Computed values

When a surface Ir atom (bonded to H and 9 Ir; level with the adsorbate-free surface's top heavy atom; one of 2 alike) beside reacted SiH2(NEt2)2 (split into C8H20N2Si (on Ir) and 2 × H (on Ir)) on clean (111) surface of iridium (adsorbed at an areal density of 0.63/nm²) is calculated with PBEsol ΔSCF on r2SCAN+rVV10 geometries (remark: its lab check passed, but had no case like this; other products may be lower), the E$_{B}$(Ir 4f7/2) (E$_{F}$ = 0, calibrated to one experimental line) is 60.33 eV and the XPS chemical shift of Ir 4f7/2 from the substrate component is -0.48 eV.